Computed values

At the G0W0 with spin-orbit coupling level, SbTeBr (space group Pnma) shows a theoretical E_g of 1.46 eV.

According to r2SCAN meta-GGA, Pt2V8O15 (space group C2/c) has an incompressibility of 196 GPa.

At the r2SCAN meta-GGA level, PrCo2B2 (space group I4/mmm) shows a theoretical density of 7.23 g/cm3, an energy relative to competing phases of -66 meV atom⁻¹ and an electronic density of states at the Fermi level N(E_F) of 0.38 per eV per atom.

At the r2SCAN meta-GGA level, the (101) surface of AgZn2GaS4 (space group I-42m) shows a surface energy γ of 0.56 J/m2.